Within HSE06, an O vacancy near the interface of amorphous Al2O3 on amorphous SiO2 (4.5 Å into the amorphous SiO2 from interface 2, at a site bonded to 2 Si) (remark: one site in one model; a metastable level; not converged with the cell's size; this method missed its lab check) is found to have a transition level above valence band of amorphous Al2O3 (+2/+1) of 3.03 eV, a transition level below conduction band of amorphous Al2O3 (+2/+1) of 2.41 eV, a transition level above valence band of amorphous SiO2 (+2/+1) of 3.52 eV and a transition level below conduction band of amorphous SiO2 (+2/+1) of 3.95 eV.